Task: estimate the r2SCAN meta-GGA result for TlSr2MoReTcO12 [C2/c].
Answer: density 5.62 g/cm³ and energy above the convex hull of competing phases 9 meV/atom

Q: What does r2SCAN+U give for V$_{3}$As$_{2}$O$_{9}$ [P4bm]?
A: The density is 4.16 g/cm³ and the energy above the convex hull of competing phases is 30 meV/atom.

Task: estimate the r2SCAN+rVV10 result for Cs4Ni2Te5S [C2].
Answer: density 4.75 g/cm³, energy above the convex hull of competing phases 94 meV/atom and cohesion energy 3.15 eV/atom

Task: estimate the r2SCAN meta-GGA result for the thallium lutetium zirconium oxide TlLuZr$_{2}$O$_{6}$ [R-3].
Answer: density 5.87 g/cm³, energy above the convex hull of competing phases 161 meV/atom and cohesion energy 6.64 eV/atom